1. In₂Ga₅P₃Sb₄ in P1, no. 1, Si on the Ga site (site 3 of 5), 1 out of 15: HSE06 (remark: doubtful) substitutional energy 1.61 eV
2. Ti₅Al₂C₃ MAX phase, Ge on the Al site, 1 out of 8: vdW-DF2 (remark: doubtful: it includes the strain energy of another functional's geometry) substitutional energy -0.14 eV
3. MgSc₂Ru₄Al in P4/mmm, no. 123, Ge on the Al site, 1 out of 4: r2SCAN substitutional energy 0.19 eV
4. pyrite-type PtN₂, Cr on the Pt site, 1 out of 8: PET-OMat-S (machine-learned potential) substitutional energy -1.11 eV
5. ordered Ti₅Ge₁.₅Si₁.₅ in P6̄2m, no. 189, Ga on the Si site, 1 out of 6: HSE06 substitutional energy 0.92 eV
6. Y₂Cr₂C₃ in C2/m, no. 12, P on the C site (3-fold site), 1 out of 12: r2SCAN substitutional energy -0.69 eV
7. Ag₂ZnSnS₃Te in P1, no. 1, Bi on the Te site, 1 out of 5: r2SCAN substitutional energy 1.16 eV
8. thortveitite-type In₂Ge₂O₇, Cu on the Ge site, 1 out of 6: PBEsol substitutional energy 6.18 eV
9. K₂HgGeI₆ in R3, no. 146, Bi on the Hg site, 1 out of 4: PBEsol substitutional energy 0.15 eV
10. Y₂Ru₂BSi₂ in C2/m, no. 12, Ga on the B site, 1 out of 4: optB88-vdW (remark: doubtful: it includes the strain energy of another functional's geometry) substitutional energy 1.68 eV
11. GaAl₆P₆Sb in Cm, no. 8, Hg on the Al site (site 4 of 6), 1 out of 18: PBEsol+D3(BJ) (remark: doubtful: it includes the strain energy of another functional's geometry) substitutional energy 0.80 eV
12. ordered Hf₀.₅Zr₀.₅Ta₂ in F4̄3m, no. 216, Na on the Hf site, 1 out of 4: PBEsol (remark: doubtful) substitutional energy 2.51 eV
13. ordered CaMg₁.₅Zn₀.₅ in R3̄m, no. 166, In on the Zn site, 1 out of 4: mBEEF (remark: doubtful: it includes the strain energy of another functional's geometry) substitutional energy -0.74 eV
14. half-Heusler HfRhAs, Sc on the Hf site, 1 out of 8: HSE06 (remark: doubtful: it includes the strain energy of another functional's geometry) substitutional energy 0.24 eV
15. IrO2 in P42/mnm, Ru substituting for Ir, 1 in 8: r2SCAN (remark: doubtful) substitutional energy -0.96 eV
16. ordered GaP₀.₂₅As₀.₇₅ in Pm, no. 6, Ge on the As site (site 5 of 6), 1 out of 12: MACE-MPA-0 (machine-learned potential) substitutional energy 0.90 eV
17. CuAl2-type Ta₂Ni, Mg on the Ta site, 1 out of 16: r2SCAN substitutional energy 1.31 eV
18. Cd₄Zn₄S₇Se in P3m1, no. 156, Ga on the Zn site (site 3 of 4), 1 out of 12: HSE06 substitutional energy 1.72 eV
19. Sn5Ge7 in P3, Ga substituting for Sn (next to 1 Ge and 3 Sn), 1 in 15: r2SCAN substitutional energy -0.16 eV
20. Ga₂AlAs₃ in R3, no. 146, Zn on the Al site (site 2 of 2), 1 out of 4: HSE06 (remark: doubtful: it includes the strain energy of another functional's geometry) substitutional energy 1.40 eV
21. Sn₂Ge₂S₃Se₅ in P3m1, no. 156, In on the Sn site (next to 6 Se), 1 out of 6: r2SCAN (remark: doubtful: it includes the strain energy of another functional's geometry) substitutional energy 0.29 eV
22. LiYbS₂ in R3̄m, no. 166, Cl on the S site, 1 out of 14: r2SCAN (remark: doubtful) substitutional energy -1.86 eV
23. MnAl₅ in P2₁/m, no. 11, Pb on the Al site (site 4 of 4), 1 out of 30: r²SCAN+SOC (remark: doubtful: it includes the strain energy of another functional's geometry) substitutional energy 1.32 eV
24. ordered HgS₀.₂₅Te₀.₇₅ in R3m, no. 160, In on the Hg site (site 4 of 4), 1 out of 16: MS0 (remark: doubtful: it includes the strain energy of another functional's geometry) substitutional energy -0.22 eV
25. TiS in P6̄m2, no. 187, Al on the Ti site, 1 out of 18: HSE06 substitutional energy 3.00 eV
26. Mo₃VS₆Se₂ in P6̄m2, no. 187, Sb on the S site (site 2 of 3), 1 out of 18: r²SCAN+rVV10 (remark: doubtful) substitutional energy 2.62 eV
27. Sn₅Ge₂Si₅ in P3m1, no. 156, Al on the Si site (site 5 of 5), 1 out of 15: PBEsol substitutional energy -0.32 eV
28. CrV2S4 in P-1, Co substituting for V, 1 in 8: r2SCAN (remark: doubtful: it includes the strain energy of another functional's geometry) substitutional energy 2.04 eV
29. FeCo₂Ga in Fm3̄m, no. 225, Ge on the Fe site, 1 out of 8: r²SCAN+rVV10 substitutional energy 0.72 eV
30. NbIrNiZn in I4̄m2, no. 119, Pt on the Ni site, 1 out of 8: MACE-MPA-0 (machine-learned potential) substitutional energy -0.56 eV
31. MgScCu₂ in Fm3̄m, no. 225, Sn on the Mg site, 1 out of 8: PBEsol substitutional energy -0.98 eV
32. Pt₃Au₂ in P3̄m1, no. 164, Ag on the Au site, 1 out of 14: r²SCAN+SOC (remark: doubtful: it includes the strain energy of another functional's geometry) substitutional energy -0.25 eV